Calculated properties

r2SCAN+rVV10 gives the rhombohedral Ag₂CuAl₂ (112̄0) surface [#160] (4.3 Å film) a work function Φ of 4.25 eV.

DFT-PBEsol gives a neutral S antisite on the Se site (S_Se) (next to 3 Pb and 3 Sn) in rhombohedral Pb₂Sn₂SSe₃ [#166] (32-atom cell, from the pure elements) an E_f of 0.02 eV.

BEEF-vdW gives tetragonal Rb₂NaNbOF₅ [#107] (remark: doubtful: the average over energy may be far from the value at the Fermi level itself, and can even change the other way) an electronic DOS in a window of about ±0.4 eV centered on the Fermi energy of 0.283 states/eV per atom.

HSE03 gives Te-site S (S_Te) (site 1 of 2) in rhombohedral La₈PtAs₃Te₄ [#166] (1 in 8) an electronic DOS in a window of about ±0.4 eV centered on the Fermi energy of 0.504 states/eV per atom.

r2SCAN+D3(BJ) gives orthorhombic ordered In₀.₅Ga₀.₅As [#65] (remark: doubtful: it includes the strain energy of another functional's geometry) an E_f of -0.31 eV per atom.

DFT-r2SCAN gives the monoclinic ordered Ga₀.₇₅Al₀.₂₅N (010) surface [#8] (7.9 Å film) an electron affinity (EA) of 3.62 eV.

DFT-PBEsol gives the (100) surface of Cd2HgS2Te [I-4m2] (8.6 Å film) an electron affinity (EA) of 4.46 eV.

DFT-r2SCAN predicts that the monoclinic Ga₃Al₂P₄Sb (010) surface [#8] (7.9 Å film) (remark: doubtful: the cell isn't fully relaxed) has an IP of 5.52 eV.

SevenNet-0 (machine-learned potential) gives a neutral Cd monovacancy (V_Cd) (site 2 of 5) in trigonal Cd₅ZnS₃Se₃ [#156] (36-atom cell, from the pure elements) an E_f of 2.75 eV.

optB88-vdW predicts that Mn-site Cr (Cr_Mn) in a sheet of VMn₃Te₈ (1 in 9) (remark: doubtful) has a total magnetization of the cell of 29.79 μB.

PET-OMat-S+D3(BJ) (machine-learned potential) predicts that the orthorhombic Cd₄HgS₄Te (100) surface [#44] (4.2 Å film) has a surface energy γ of 0.39 J m-2.

DFT-r2SCAN predicts that tetragonal DyCu₂Si₂ [#139] has a total magnetic moment per atom of 0.94 μB/atom.

DFT-r2SCAN predicts that a neutral Pb monovacancy (V_Pb) in hexagonal Y₅NiPb₃ [#193] (36-atom cell, from the pure elements) has an E_f of 3.02 eV.

PET-OMAD-S (machine-learned potential) predicts that tetragonal V₈N [#136] has an isotropic shear modulus μ (Hill approximation) of 59.11 GPa, an isotropic Young's modulus in the Voigt–Reuss–Hill (VRH) scheme of 161.0 GPa, an elastic modulus C11 of 270.2 GPa, an elastic modulus C12 of 173.8 GPa, an elastic modulus C13 of 137.5 GPa and an elastic modulus C33 of 308.8 GPa.

DFT-PBEsol predicts that a neutral S antisite on the Bi site (S_Bi) (3-fold site) in a sheet of Bi₂Sb₂S₃Se₃ (30-atom cell) (remark: doubtful: it relaxed to a cell whose proportions differ from the given one's by over 8%) has a total magnetization of the cell of 1 μB and a maximum spin magnetic moment on a single atom of 0.187 μB.

DFT-HSE06 gives a neutral Sn monovacancy (V_Sn) (site 2 of 3) in monoclinic ordered Sn₀.₁₈₇₅Ge₀.₄₃₇₅Si₀.₃₇₅ [#8] (32-atom cell, from the pure elements) (remark: doubtful: it includes the strain energy of another functional's geometry) an E_f of 2.20 eV.